compound	space group	case	theory	remark	result
diamond cubic silicon	-	substitutional Ag (Ag_Si)	r²SCAN with HSE06 band edges	unreliable, as a larger cell changes the relaxation energy greatly	structural relaxation energy after a defect of charge +1 captures an electron 0.12 eV
HfZrO4	Pc	Ge on Hf's site, net spin 1 μB at charge -1 and 0 μB at charge -2	r2SCAN	one charge is never the lowest (negative U); such values missed their lab check	relaxation energy in charge state -1, from the equilibrium geometry of charge state -2 1.16 eV; Huang–Rhys factor for lattice relaxation after the charge-state change -2 → -1, evaluated in charge state -1 24; effective phonon energy ħΩ in charge state -1, along the -1/-2 configuration coordinate 42 meV; relaxation energy in charge state -2, from the equilibrium geometry of charge state -1 1.14 eV; Huang–Rhys factor for lattice relaxation after the charge-state change -1 → -2, evaluated in charge state -2 25; effective phonon energy ħΩ in charge state -2, along the -1/-2 configuration coordinate 39 meV